| Crystal | Space group | System | Method | Remark | Result |
|---|---|---|---|---|---|
| SrO4 | C2/c | +1.2% shear strain between [100] and [010] | DFT (PBEsol) | - | theoretical VBM–CBM gap 0.00 eV |
| Pt3Pd2In | #70 | -3% biaxial strain in the (001) plane | r2SCAN meta-GGA | doubtful | strain energy E_s 23.07 meV/atom |